Computed values

Ba2MgAuPb6 [Cm] | a learned potential, which relaxed it where DFT didn't | equilibrium volume predicted by a machine-learned interatomic potential: 31.32 Å^3/atom | energy of formation from structural optimisation using only a machine-learning force field: -0.381 eV/atom | ML-predicted energy above hull at the ML-relaxed geometry: 103 meV per atom
Y2Ir2Zn [P4/mbm] | a learned potential, which relaxed it where DFT didn't | equilibrium volume predicted by a machine-learned interatomic potential: 19.97 Å^3/atom | energy of formation from structural optimisation using only a machine-learning force field: -0.606 eV/atom | ML-predicted energy above hull at the ML-relaxed geometry: 187 meV per atom
BiNi3Se6 [R-3] | a learned potential, which relaxed it where DFT didn't | equilibrium volume predicted by a machine-learned interatomic potential: 22.20 Å^3/atom | energy of formation from structural optimisation using only a machine-learning force field: -0.255 eV/atom | ML-predicted energy above hull at the ML-relaxed geometry: 104 meV per atom
ScZrTc [I4mm] | a learned potential, which relaxed it where DFT didn't | equilibrium volume predicted by a machine-learned interatomic potential: 19.82 Å^3/atom | energy of formation from structural optimisation using only a machine-learning force field: -0.207 eV/atom | ML-predicted energy above hull at the ML-relaxed geometry: 40 meV per atom
yttrium antimonide [P63/mmc] | a learned potential, which relaxed it where DFT didn't | equilibrium volume predicted by a machine-learned interatomic potential: 29.46 Å^3/atom | energy of formation from structural optimisation using only a machine-learning force field: -1.312 eV/atom | ML-predicted energy above hull at the ML-relaxed geometry: 37 meV per atom
CaY5P4 [P-3m1] | a learned potential, which relaxed it where DFT didn't | equilibrium volume predicted by a machine-learned interatomic potential: 26.00 Å^3/atom | energy of formation from structural optimisation using only a machine-learning force field: -1.441 eV/atom | ML-predicted energy above hull at the ML-relaxed geometry: 37 meV per atom
RbLiTe [P63/mmc] | the learned potential PET-MAD, at its own relaxed structure and not DFT's | equilibrium volume predicted by a machine-learned interatomic potential: 34.04 Å^3/atom | energy of formation from structural optimisation using only a machine-learning force field: -1.232 eV/atom | ML-predicted energy above hull at the ML-relaxed geometry: 40 meV per atom
Ti3PtBe3Si2 [P-62m] | a learned potential, which relaxed it where DFT didn't | equilibrium volume predicted by a machine-learned interatomic potential: 12.87 Å^3/atom | energy of formation from structural optimisation using only a machine-learning force field: -0.626 eV/atom | ML-predicted energy above hull at the ML-relaxed geometry: 38 meV per atom
Ti3FeBe3Si2 [P-62m] | a learned potential, which relaxed it where DFT didn't | equilibrium volume predicted by a machine-learned interatomic potential: 12.39 Å^3/atom | energy of formation from structural optimisation using only a machine-learning force field: -0.376 eV/atom | ML-predicted energy above hull at the ML-relaxed geometry: 138 meV per atom
Lu2OsCF2 [Immm] | a learned potential, which relaxed it where DFT didn't | equilibrium volume predicted by a machine-learned interatomic potential: 14.06 Å^3/atom | energy of formation from structural optimisation using only a machine-learning force field: -2.127 eV/atom | ML-predicted energy above hull at the ML-relaxed geometry: 117 meV per atom
Li6SrRh2 [P6/mmm] | a learned potential, which relaxed it where DFT didn't | equilibrium volume predicted by a machine-learned interatomic potential: 17.29 Å^3/atom | energy of formation from structural optimisation using only a machine-learning force field: -0.014 eV/atom | ML-predicted energy above hull at the ML-relaxed geometry: 67 meV per atom
NaPtSi [Pnma] | a learned potential, which relaxed it where DFT didn't | equilibrium volume predicted by a machine-learned interatomic potential: 16.69 Å^3/atom | energy of formation from structural optimisation using only a machine-learning force field: -0.477 eV/atom | ML-predicted energy above hull at the ML-relaxed geometry: 29 meV per atom